Simulation summary

crystal	case	theory	remark	total spin magnetic moment (q = -1) [μB]	nearest-neighbour distance of the F atom (F–Si), q = -1 [angstrom]	IAO charge of the F atom, charge state -1 [e]
an O vacancy with added F near the interface of SiO2 on the polar faces of 4H-SiC	0.9 Å into the amorphous SiO2 from interface 1, the Si face, (0001), of 4H-SiC against SiO2	hybrid DFT (HSE06)	one site in one model; the passivant doesn't stay bonded at the defect	0.00	1.753	-0.56